Simulation summary

At the r2SCAN+rVV10 level, SnGe3Te4 (P3m1) shows a density of electronic states g(E) within roughly 0.2 eV on either side of the Fermi level of 0.096 states/eV per atom. According to optB88-vdW, ZrWN (Imma) has a density of electronic states g(E) within roughly 0.2 eV on either side of the Fermi level of 0.433 states/eV per atom. At the HSE06 hybrid DFT level, Ta2Nb3V (R-3m, no. 166) shows a density of electronic states g(E) within roughly 0.2 eV on either side of the Fermi level of 0.678 states/eV per atom. According to rev-vdW-DF2, Mo4Al (I4/m) has a density of electronic states g(E) within roughly 0.2 eV on either side of the Fermi level of 0.572 states/eV per atom. According to r2SCAN meta-GGA, WTi2MoC4 (R3m) has a density of electronic states g(E) within roughly 0.2 eV on either side of the Fermi level of 0.340 states/eV per atom. According to HSEsol, RhPt5 (C2/m, no. 12) (uniaxially strained by +1.2% along [100]) has a density of electronic states g(E) within roughly 0.2 eV on either side of the Fermi level of 1.278 states/eV per atom, a strain energy per atom of 1.364 meV atom⁻¹ and a σ (uniaxial, tension positive) of 1.729 GPa. At the DFT (PBEsol) level, BaMg4Sn2Si (P4/mmm, no. 123) shows a density of electronic states g(E) within roughly 0.2 eV on either side of the Fermi level of 0.241 states/eV per atom, an arithmetic mean of the Voigt and Reuss shear moduli of 30.78 GPa, a modulus of elasticity (Hill average) of 75.45 GPa, a c11 of 82.29 GPa, a c12 of 26.08 GPa and a c13 of 27.79 GPa. At the r2SCAN meta-GGA level, Mg3PtSi3Ge2 (P-62m, no. 189) (in the unit cell of Mg3PtGa3Ge2) shows a density of electronic states g(E) within roughly 0.2 eV on either side of the Fermi level of 0.293 states/eV per atom. At the TM level, La2Pt4ZnAg3 (C222, no. 21) ((100) in-plane biaxial strain of +2%) shows a density of electronic states g(E) within roughly 0.2 eV on either side of the Fermi level of 0.374 states/eV per atom. At the DFT-LDA level, RhIrCu6 (P4/mmm) (remark: doubtful) shows a density of electronic states g(E) within roughly 0.2 eV on either side of the Fermi level of 0.781 states/eV per atom. At the optB88-vdW level, LuIr3B2 (P6/mmm) shows a density of electronic states g(E) within roughly 0.2 eV on either side of the Fermi level of 0.326 states/eV per atom. According to HSE06 hybrid DFT, ZrNbGa2Sb2 (P4mm, no. 99) has a density of electronic states g(E) within roughly 0.2 eV on either side of the Fermi level of 0.463 states/eV per atom, an arithmetic mean of the Voigt and Reuss shear moduli of 61.67 GPa, a modulus of elasticity (Hill average) of 155.8 GPa, a c11 of 154.6 GPa, a c12 of 84.06 GPa and a c13 of 83.11 GPa. At the r2SCAN meta-GGA level, TaIr2Ga (P4/mmm, no. 123) shows a density of electronic states g(E) within roughly 0.2 eV on either side of the Fermi level of 0.371 states/eV per atom, a mean Fermi speed of 7.828 10⁵ m/s, an isotropically averaged Drude plasma energy of 6.737 eV, an in-plane Drude plasma frequency of 6.802 eV, an intraband plasma frequency ωp (E ∥ c) of 6.605 eV and a mean ρ0 × λ over crystal directions of 9.512 10⁻¹⁶ Ω m². At the r2SCAN+rVV10 level, B2 PdIn ((111) in-plane biaxial strain of -1%) shows a density of electronic states g(E) within roughly 0.2 eV on either side of the Fermi level of 0.305 states/eV per atom, a mean Fermi speed of 11.27 10⁵ m/s, a strain energy per atom of 2.197 meV atom⁻¹ and an average in-plane normal stress (+ tensile, − compressive) of -2.336 GPa. According to BEEF-vdW, γ-TiAl (uniaxially strained by -2% along [001]) has a density of electronic states g(E) within roughly 0.2 eV on either side of the Fermi level of 0.922 states/eV per atom, a mean Fermi speed of 3.594 10⁵ m/s, a strain energy per atom of 2.297 meV atom⁻¹ and a σ (uniaxial, tension positive) of -2.070 GPa. At the r2SCAN meta-GGA level, SrAg2SnGe (Imm2, no. 44) shows a density of electronic states g(E) within roughly 0.2 eV on either side of the Fermi level of 0.262 states/eV per atom.